At the r2SCAN+rVV10 level, an O atom (in Cl3OW; bonded to W, and to Ir of the surface) of reacted WOCl4 (split into Cl3OW (on Ir) and Cl (on Ir)) on uncovered (111) face of iridium (coverage 0.98 × 10¹⁴ cm⁻²) (remark: other products may be lower) shows a bond distance R(O–W) of 1.78 Å, an adsorbate–substrate bond distance d(O–Ir) of 2.08 Å and a Δz above the uppermost heavy atom of the adsorbate-free surface of 2.1 Å.

According to r2SCAN+rVV10, a surface O atom (bonded to W of the adsorbate; accepting an H bond from O; 1.0 Å above the adsorbate-free surface's top heavy atom) beside the adsorbed product of the step O-H* + WF6 → O-WF5* + HF on hydroxylated m-HfO2(-111) with terminal and bridging OH coverages of 2.3 and 2.3 nm⁻² (coverage 0.76 × 10¹⁴ cm⁻²) (remark: the product may have lower forms) has an O–W(ads) bond length of 1.70 Å and a H-bond distance as acceptor, measured to the H on the donor O of 1.92 Å.

At the r2SCAN+rVV10 level, an O atom (in Cl3OW; bonded to W, and to Al of the surface) of reacted WOCl4 (split into Cl3OW (on Al and Ru) and Cl (on Al and Ru)) on bare RuAl(110) surface (coverage 1.00 × 10¹⁴ cm⁻²) (remark: other products may be lower) shows a bond distance R(O–W) of 1.77 Å, an adsorbate–substrate bond distance d(O–Al) of 2.02 Å and a Δz above the uppermost heavy atom of the adsorbate-free surface of 2.1 Å.